Calculated properties

Compound  Space group  System  Theory  Remark  Result
lanthanum aluminium oxide  I4/mcm, No. 140  neutral F at an interstitial site, 40-atom cell, chemical potentials of the pure elements  SevenNet-0 (machine-learned potential)  -  formation energy 1.08 eV
CdH2O2  P-3m1  sheet, 4 layers  optB88-vdW  -  ionization potential 4.50 eV
GeSi3O8  C2, No. 5  neutral Ge-on-Si antisite defect (site 1 of 2), 24-atom cell, chemical potentials of the pure elements  DFT (PBEsol)  doubtful: it includes the strain energy of another functional's geometry  formation energy 3.72 eV
Mn2SiGe  P2_1, No. 4  (100) surface plane, 9.1 Å thick  DFT (PBEsol)  -  mean distance to the nearest neighbour 2.353 Å; distance between the film's outermost nuclei 7.878 Å; shortest distance between two atoms 2.308 Å
BiSbSeTe2  R3m, No. 160  -  PET-OMat-S+D3(BJ) (machine-learned potential)  -  formation energy -0.25 eV/atom
iron diantimonide  Pnnm, No. 58  (010) surface plane, 13.0 Å thick  DFT (PBE)  -  magnetic moment 0.41 μB/atom
Sr2CuO2Br2  I4/mmm, No. 139  neutral Br monovacancy, 35-atom cell, chemical potentials of the pure elements  PBE+D4  doubtful: it includes the strain energy of another functional's geometry  formation energy 2.71 eV
Cu3Sn  P6_3/mmc, No. 194  (0001) surface plane, 4.2 Å thick  PET-MAD-S 1.6 (machine-learned potential)  -  surface energy 1.08 J/m2
TaNbN2  P-6, No. 174  P substituting for N (next to 2 Nb and 3 Ta), substitution level 1/18  DFT (r2SCAN)  doubtful: it includes the strain energy of another functional's geometry  substitution energy 3.96 eV
ZrTi7N4  Amm2  neutral N vacancy (site 2 of 3), 24-atom cell, from the pure elements  SevenNet-l3i5 (machine-learned potential)  -  formation energy 4.53 eV
Sc3InN4  P2_1/m, No. 11  (010) surface plane, 6.5 Å thick  SCAN  doubtful: it includes the strain energy of another functional's geometry  surface energy 2.43 J/m2
YIn2GaN4  Cm, No. 8  (010) surface plane, 5.4 Å thick  DFT (r2SCAN)  -  calculated smallest direct gap 0.814 eV
TaNbC2  P-6m2, No. 187  Cl substituting for C (next to 3 Nb and 2 Ta), substitution level 1/16  DFT-LDA  doubtful  substitution energy 2.53 eV
AlIn3Sb3As  R3m, No. 160  -  DFT (PBEsol)  -  bulk modulus 47 GPa
Ge5Si9  R3m  neutral Ge vacancy (site 2 of 5), 42-atom cell  DFT (PBEsol)  -  mean outward shift of the defect site's first shell of neighbours -0.602 Å; largest shift of a host atom 2.060 Å
HfTi2N3  P2/m, No. 10  neutral N monovacancy (site 3 of 4), 24-atom cell, chemical potentials of the pure elements  r2SCAN+SOC  doubtful: it includes the strain energy of another functional's geometry  formation energy 3.05 eV